Formula; Symmetry; System; Method; Remark; Electron effective mass m* [m_e]; expt.
WO3; Pm-3m; -4.5% uniaxial strain along [001], other dimensions held; PBE; doubtful; 0.24; unstrained WO3 (P21/c): electron mass = 0.9 m_e (298 K, approximate value)
GeSc2Te4; I-4m2; -; PBE; doubtful: the gap is so narrow that the bands may be inverted; 0.41; -
AuCuHgI4; P222; on the lattice of AgCuHgI4; PBEsol; -; 0.16; -
CsAlSeTe; Fmmm; -; PBEsol; -; 0.40; -
β-Si3N4; P63/m; -2% biaxial strain in the (10-10) plane; GFN1-xTB (tight binding); -; 1.23; Si3N4 (amorphous): electron mass = 0.5 m_e (film, approximate value)
rhombohedral PbBr₂ (lead(II) bromide); R3̄m; -; GLLB-SC; -; 0.53; -
monoclinic GeSiN₂O; P2₁; biaxially strained by +1.2% in the (001) plane; PBE; -; 0.42; -
La3ScO6; P3m1; -; PBE; -; 1.55; -
rhombohedral YSc₂In₂N₅; R3̄m; biaxially strained by +1% in the (112̄0) plane; PBEsol; doubtful; 0.55; -
KNCO; R3m; -; SCAN; -; 0.66; -
cubic B₄SbP₃; P4̄3m; biaxially strained by +1% in the (110) plane; PBE; -; 0.32; -
trigonal Mn₂BiCl; P3m1; -; PBE; doubtful: the gap is so narrow that the bands may be inverted; 0.26; -
rhombohedral Li₂TaNbO₆; R3; -; RPBE; doubtful; 3.04; -
Bi₂Te₂S; -; freestanding sheet, +2.4% uniaxial strain along the shortest lattice vector; PW91; -; 0.10; -
BaPbTi2O6; Pmm2; +1.6% biaxial strain in the (010) plane; PBE; doubtful: it relaxed to a cell whose proportions differ from the given one's by over 8%; 0.89; -
orthorhombic Zn₇S₆Se; Imm2; biaxially strained by -0.5% in the (001) plane; PBEsol; -; 0.16; -
orthorhombic SrCaAsCl; Pmmm; -; r²SCAN; -; 0.24; -
Pb2HfTiO6; R3m; +1.5% biaxial strain in the (11-20) plane, other dimensions held; PBEsol; -; 1.18; -
tetragonal Ba₄Zr₃SnO₁₂; P4/mmm; -; PBE; -; 0.58; -
trigonal InGa₃Se₄; P3m1; biaxially strained by -1.5% in the (0001) plane; r²SCAN; doubtful; 0.13; -
monoclinic MgCdZnO₃; Cm; biaxially strained by +1.5% in the (001) plane; r²SCAN; -; 0.23; -
orthorhombic InAl₇N₈; Cmmm; -; GLLB-SC; -; 0.37; -
monoclinic In₂ScGa₂AlN₆; Cm; [001] axis strained by +1%, remaining dimensions unchanged; PBEsol; -; 0.19; -
tetragonal Ag₂GaAlTe₄; I4̄; -; PBE; -; 0.07; -
ZrWO5; I4mm; -; PBE; doubtful; 0.44; -
rhombohedral GeSi₄; R3̄m; -; PBEsol; -; 0.26; -
rhombohedral ScGaMgO₄; R3m; (101̄0)-plane biaxial strain: +4.5%, cell clamped out of plane; PBE; -; 0.38; -
monoclinic MgPb₄S₃Se₂; Cm; -; r²SCAN; -; 0.24; -
KAgCl2; P-3m1; -; PBEsol; -; 0.37; -
thortveitite-type indium germanate; C2/m; uniaxial [010] strain of -1%; PBEsol; -; 0.24; -
YSc3InN5; Cm; -1.5% biaxial strain in the (010) plane, other dimensions held; PBEsol; -; 0.39; -
orthorhombic GaNbO₄ (gallium niobate); Cmmm; -; r²SCAN; -; 0.66; -